Cr-Rh compound CrRh2 in P6_3/mmc, (0001) surface plane, t_film = 19.1 Å by r2SCAN+rVV10 → vacuum work function 4.58 eV
Ba-Au-In compound Ba8AuIn2 in C2/m, (001) surface plane, t_film = 22.7 Å by vdW-DF2 (remark: doubtful: the cells may differ in a second way, such as a distortion that only some of them made, so their differences needn't come from the stated change) → vacuum work function 0.71 eV
V-Mo-Ru compound VMoRu in P4/nmm, (101) surface plane, t_film = 11.5 Å by r²SCAN → vacuum work function 3.96 eV
BaPdZn2 in R3m, (11-20) surface, 4.4 Å film by GGA-PBEsol → vacuum work function 2.55 eV
Sc4Au2CuGa in R-3m, (11-20) surface, 4.7 Å film by HSE → vacuum work function 3.76 eV
Co-Pd-Al compound Co2PdAl3 in P4/mmm, (110) surface plane, t_film = 5.9 Å by HSE (remark: doubtful) → vacuum work function 4.82 eV
Hf2ZrC3 (hafnium zirconium carbide) in I4/mmm, (110) surface plane, t_film = 4.6 Å by DFT-LDA (remark: doubtful) → vacuum work function 3.18 eV
CrIr5 in Cmmm, (010) surface, 22.7 Å film by r²SCAN (remark: doubtful) → vacuum work function 5.29 eV
SrMgSi (strontium magnesium silicide) in Pnma, (100) surface plane, t_film = 11.6 Å by GGA-PBEsol → vacuum work function 4.18 eV
HfPo(11-20) surface in P6_3/mmc, t_film = 9.3 Å by GGA-PBEsol → vacuum work function 3.68 eV
TaW2S6 (tantalum tungsten sulfide) in Cm, freestanding sheet, 1 monolayer by DFT-LDA → vacuum work function 5.97 eV
MoP in I41md, (110) surface, 7.9 Å film by r²SCAN → vacuum work function 4.41 eV
Mg-Ir-Pd-In compound Mg3Ir2PdIn3, (10-10)-oriented film, approximately 13 Å thick, indexed in the unit cell of the ordered structure by GGA-PBEsol → vacuum work function 4.18 eV
Ta-W-Mo compound Ta2WMo6, (100)-oriented film, ≈12-Å-thick layer with the outermost Mo substituted by Nb, indices in the ordered crystal's lattice basis by N12 → vacuum work function 3.27 eV
V-Ru-Fe compound V3Ru2Fe2, (0001)-oriented film, approximately 12 Å thick, indexed in the unit cell of the ordered structure by r²SCAN (remark: doubtful) → vacuum work function 4.25 eV
Sc6Zr2O (scandium zirconium oxide) in C2/m, (100) surface plane, t_film = 5.8 Å by DFT-LDA → vacuum work function 3.55 eV
Sc-Cu-Sn compound Sc2Cu2Sn in Cmmm, (100) surface plane, t_film = 8.3 Å by r²SCAN → vacuum work function 4.21 eV
TiNbVIr in F-43m, (110) surface, 6.5 Å film by r2SCAN+SOC → vacuum work function 4.46 eV
Ir-In compound Ir2In3 in P-3m1, (0001) surface plane, t_film = 22.0 Å by optB86b-vdW → vacuum work function 4.45 eV
La2Pd2Sn in P4/mbm, (100) surface, 11.7 Å film by r2SCAN+SOC → vacuum work function 2.56 eV
Zr-Nb-Mo compound ZrNb2Mo2, (001)-oriented film, ≈9-Å-thick layer with the outermost Mo substituted by W, indices in the ordered crystal's lattice basis by HSEsol → vacuum work function 4.74 eV
Zr3O2 (zirconium oxide), (10-11)-oriented film, approx. thickness 12 Å, Ti instead of the outermost Zr by GGA-PBEsol → vacuum work function 3.08 eV
Pt-Cu compound PtCu2, (001)-oriented film, approx. thickness 11 Å, Ag instead of the outermost Cu by vdW-DF-cx → vacuum work function 5.24 eV
Sc-Ru-Ir compound Sc2RuIr in Fm-3m, (110) surface plane, t_film = 6.7 Å by TM → vacuum work function 4.38 eV